[HSE06 hybrid DFT] rhombohedral Ga4AlN2P3(11-20) surface (R3m), 3.6 Å film (remark: doubtful: it includes the strain energy of another functional's geometry): surface energy = 0.4 J/m²